Simulation summary

r2SCAN on PBEsol geometries predicts that randomly distributed N interstitials in nickel monoaluminide in Pm-3m (11.8 defects per 100 lattice sites) has a g(EF), electronic density of states per atom at the Fermi level of 0.34 states/(eV atom).

PBEsol on rescaled r2SCAN geometries gives a freestanding 0.51 nm (111) film of cobalt disilicide in Fm-3m (5-atomic-layer slab with two Si-terminated surfaces, each cleaved 1.53 Å above the underlying Si layer) a g(EF), electronic density of states per atom at the Fermi level of 0.620 states/(eV atom).

PBEsol + non-self-consistent spin-orbit coupling on rescaled r2SCAN geometries predicts that a free-standing 1.49 nm thick (0001) film of Ru in P63/mmc (7 atomic layers) has a g(EF), electronic density of states per atom at the Fermi level of 1.05 states/(eV atom).

PBEsol gives randomly distributed substitutional Ru on Rh sites in rhodium aluminide in Pm-3m (defect-to-lattice-site ratio 6.1:100, corresponding to 12% of the rhodium positions) a g(EF), electronic density of states per atom at the Fermi level of 0.14 states/(eV atom).

PBEsol gives amorphous RuAl (melt-quenched) (remark: one sample is partly crystalline; a learned potential made the glass) an electronic DOS N(εF) per atom of 0.69 states/(eV atom) and an energy above the Pm-3m crystal of 0.338 eV/atom.

RPBE on rescaled r2SCAN geometries gives a free-standing 0.81 nm diameter [111] nanowire of IrAl in Pm-3m (20 atoms per repeat, as Al10Ir10) a g(EF), electronic density of states per atom at the Fermi level of 0.619 states/(eV atom).

PBEsol predicts that antisite disorder in NiSi2 in Fm-3m (long-range order parameter 0.74, where 1 is ordered and 0 random) has a g(EF), electronic density of states per atom at the Fermi level of 0.30 states/(eV atom) and an excess energy per atom over the defect-free crystal of 0.126 eV per atom.

PBEsol + non-self-consistent spin-orbit coupling on rescaled r2SCAN geometries predicts that a free-standing 0.77 nm thick (100) film of Ir in Fm-3m (4 atomic layers, with 6.7 O atoms/nm² adsorbed in an ordered layer on the top face) has an electronic density of states D(EF) per atom of the conducting material of 1.21 states/(eV atom).

PBEsol gives amorphous-phase Mo3Al (melt-quench model) (remark: a learned potential made the glass) an electronic DOS N(εF) per atom of 0.71 states/(eV atom) and an energy above the Pm-3n crystal of 0.405 eV/atom.

r2SCAN gives a free-standing 3.1 nm thick (111) film of Cu in Fm-3m (15 atomic layers, with 9 F atoms/nm² adsorbed in an ordered layer on the top face) an electronic density of states D(EF) per atom of the conducting material of 0.289 states/(eV atom).

r2SCAN on PBEsol geometries predicts that site-exchange disorder in dinickel silicide in Pnma (S_LRO = 0.74, versus 1 for the ordered crystal and 0 for random site occupancy) (remark: a cell changed shape, which a film might not allow) has a g(EF), electronic density of states per atom at the Fermi level of 0.53 states/(eV atom) and an excess energy per atom over the defect-free crystal of 0.156 eV per atom.

r2SCAN gives a freestanding 1.7 nm (001) film of titanium disilicide in Fddd (a < b < c setting, 8 atomic planes, ordered H adatoms on the top face, coverage 5.1 nm⁻²) an electronic density of states D(EF) per atom of the conducting material of 0.370 states/(eV atom).

LDA on PBEsol geometries gives randomly distributed O interstitials in platinum silicide in Pnma (6.0 defects per 100 lattice sites) (remark: the perfect host distorts too; many defects may have changed form on relaxing) a g(EF), electronic density of states per atom at the Fermi level of 0.24 states/(eV atom).

LDA on PBEsol geometries predicts that randomly distributed N vacancies in ditungsten nitride in I41/amd (defect-to-lattice-site ratio 3.1:100, corresponding to 9% of the nitrogen positions) has a g(EF), electronic density of states per atom at the Fermi level of 0.51 states/(eV atom).

PBEsol on rescaled r2SCAN geometries gives a free-standing 0.59 nm thick (001) film of NbAs in I41md (4 atomic layers, unlike faces with the top one Nb-terminated, with 8.3 N atoms/nm² adsorbed in an ordered layer on the top face) an electronic density of states D(EF) per atom of the conducting material of 1.15 states/(eV atom).

r2SCAN on PBEsol geometries gives site-exchange disorder in copper dialuminide in I4/mcm (S_LRO = 0.51, versus 1 for the ordered crystal and 0 for random site occupancy) (remark: the lattice partly rebuilt itself on relaxing; a cell changed shape, which a film might not allow) a g(EF), electronic density of states per atom at the Fermi level of 0.30 states/(eV atom) and an excess energy per atom over the defect-free crystal of 0.110 eV per atom.